Task: estimate the GGA-PBEsol result for disilicon dinitride oxide (Si2N2O) in Cmc2_1, orthorhombic (+2.4% (001) biaxial strain).
Answer: average of the two in-plane principal stresses (tension taken as positive) 8.495 GPa

Task: estimate the GGA-PBE result for Ag2 Cu1 Sn1 in P2_1/m, monoclinic (-2.4% (001) biaxial strain).
Answer: average of the two in-plane principal stresses (tension taken as positive) -1.359 GPa

Q: What does GGA-PBE give for Co1 Cu1 Si2 in Pmn2_1, orthorhombic (-2.25% (100) biaxial strain, out-of-plane dimension fixed) (remark: doubtful)?
A: The average of the two in-plane principal stresses (tension taken as positive) is -7.794 GPa.

Task: estimate the GGA-PBEsol result for Al2 La1 O6 Y1 in R32, rhombohedral (-3% (10-10) biaxial strain).
Answer: average of the two in-plane principal stresses (tension taken as positive) -13.43 GPa

Q: What does GGA-PBEsol give for ordered PbHf0.5Ti0.5O3 in Fm-3m, cubic (-2.25% (001) biaxial strain, out-of-plane dimension fixed)?
A: The average of the two in-plane principal stresses (tension taken as positive) is -11.44 GPa.

Task: estimate the GGA-PBEsol result for ordered PbSe0.5Te0.5 in Pmc2_1, orthorhombic (+1.5% (100) biaxial strain).
Answer: average of the two in-plane principal stresses (tension taken as positive) 0.868 GPa

Task: estimate the GGA-PBEsol result for Ag1 Cu1 In1 Ir1 in Pmmm, orthorhombic (-2.25% (001) biaxial strain, out-of-plane dimension fixed) (remark: doubtful).
Answer: average of the two in-plane principal stresses (tension taken as positive) -10.29 GPa

Q: What does GGA-PBEsol give for full-Heusler TiFe2Sn (+1% (001) biaxial strain, out-of-plane dimension fixed)?
A: The average of the two in-plane principal stresses (tension taken as positive) is 4.662 GPa.

Q: What does GGA-PBE give for Ni3 Pb2 S2 in R-3m, rhombohedral (+3% (0001) biaxial strain)?
A: The average of the two in-plane principal stresses (tension taken as positive) is 2.418 GPa.

Q: What does PBE+D3(BJ) give for PdS2 in Pbca (-2.4% biaxial strain in the (001) plane, other dimensions held)?
A: The average of the two in-plane principal stresses (tension taken as positive) is -6.498 GPa.

Task: estimate the GGA-PBEsol result for Ge2Si3 in Cm (-3% biaxial strain in the (010) plane, other dimensions held).
Answer: average of the two in-plane principal stresses (tension taken as positive) -7.162 GPa

Task: estimate the GGA-PBE result for ordered Ge0.25Si0.75 in Pm, monoclinic (-4.5% (001) biaxial strain, out-of-plane dimension fixed).
Answer: average of the two in-plane principal stresses (tension taken as positive) -11.46 GPa

Q: What does GGA-PBEsol give for ordered ZnSe0.5Te0.5 in R3m, rhombohedral (-1.2% (0001) biaxial strain) (remark: doubtful)?
A: The average of the two in-plane principal stresses (tension taken as positive) is -1.509 GPa.

Task: estimate the GGA-PBEsol result for zinc indium selenide (ZnIn2Se4) in I-4, tetragonal (+1% (001) biaxial strain).
Answer: average of the two in-plane principal stresses (tension taken as positive) 0.479 GPa

Task: estimate the GGA-PBEsol result for Ge4Si in Imma (+1.5% biaxial strain in the (001) plane).
Answer: average of the two in-plane principal stresses (tension taken as positive) 1.906 GPa

Q: What does DFT-LDA give for Ba2 O6 Sn1 Ti1 in P4/mmm, tetragonal (-3% (110) biaxial strain, out-of-plane dimension fixed)?
A: The average of the two in-plane principal stresses (tension taken as positive) is -15.38 GPa.

Task: estimate the GGA-PBE result for Au1 Pd1 Sn8 in C222, orthorhombic (+1% (001) biaxial strain).
Answer: average of the two in-plane principal stresses (tension taken as positive) 0.740 GPa

Task: estimate the GGA-PBEsol result for ordered CsSn0.5Ge0.5Br1.5Cl1.5 in Pmmm, orthorhombic (-3% (001) biaxial strain).
Answer: average of the two in-plane principal stresses (tension taken as positive) -2.312 GPa

Q: What does GGA-PBEsol give for ordered Sn0.5Ge0.5S0.5Te0.5 in R3m, rhombohedral (-3.6% (0001) biaxial strain, out-of-plane dimension fixed)?
A: The average of the two in-plane principal stresses (tension taken as positive) is -5.225 GPa.

Q: What does GGA-PBEsol give for Al1 Fe1 La2 O6 in R-3, rhombohedral (+1.6% (0001) biaxial strain, out-of-plane dimension fixed)?
A: The average of the two in-plane principal stresses (tension taken as positive) is 6.826 GPa.

Task: estimate the PBE+D3(BJ) result for CuSbPCl in P3m1 (-0.75% biaxial strain in the (0001) plane) (remark: doubtful).
Answer: average of the two in-plane principal stresses (tension taken as positive) -0.861 GPa

Task: estimate the GGA-PBEsol result for GeSi5N8 in Pm (+1% biaxial strain in the (001) plane).
Answer: average of the two in-plane principal stresses (tension taken as positive) 4.296 GPa

Task: estimate the GFN1-xTB (tight binding) result for ordered In0.5Ga1.5O3 in R3, rhombohedral (+1.2% (0001) biaxial strain).
Answer: average of the two in-plane principal stresses (tension taken as positive) 3.061 GPa

Q: What does r2SCAN meta-GGA give for cubic perovskite barium titanate (+1.6% (001) biaxial strain)?
A: The average of the two in-plane principal stresses (tension taken as positive) is 5.107 GPa.

Q: What does WC give for ordered Mo0.5W0.5O3 in P4mm, tetragonal (-1.2% (110) biaxial strain)?
A: The average of the two in-plane principal stresses (tension taken as positive) is -5.695 GPa.

Q: What does GFN1-xTB (tight binding) give for TaTi4C5 in I4/mmm (+1.6% biaxial strain in the (100) plane)?
A: The average of the two in-plane principal stresses (tension taken as positive) is 8.291 GPa.

Task: estimate the DFT-LDA result for lanthanum copper oxyselenide (LaCuOSe) in P4/nmm, tetragonal (+2% (001) biaxial strain) (remark: doubtful).
Answer: average of the two in-plane principal stresses (tension taken as positive) 2.965 GPa

Q: What does GGA-PBEsol give for ordered Cd0.375Hg0.375Zn0.25Se in Cmm2, orthorhombic (+2.4% (001) biaxial strain, out-of-plane dimension fixed)?
A: The average of the two in-plane principal stresses (tension taken as positive) is 2.448 GPa.

Task: estimate the PBE+D3(BJ) result for Cd1 P1 Te3 in C2/m, monoclinic (-3% (001) biaxial strain).
Answer: average of the two in-plane principal stresses (tension taken as positive) -2.489 GPa

Task: estimate the AM05 result for Au1 Mg1 Pb1 Y1 in F-43m, cubic (-1% (001) biaxial strain).
Answer: average of the two in-plane principal stresses (tension taken as positive) -0.712 GPa

Q: What does GGA-PBEsol give for Sb2WO6 in Aea2 (+4.5% biaxial strain in the (010) plane)?
A: The average of the two in-plane principal stresses (tension taken as positive) is 2.664 GPa.

Task: estimate the GGA-PBE result for Ti4MoN5 in R-3m (-1% biaxial strain in the (0001) plane).
Answer: average of the two in-plane principal stresses (tension taken as positive) -5.237 GPa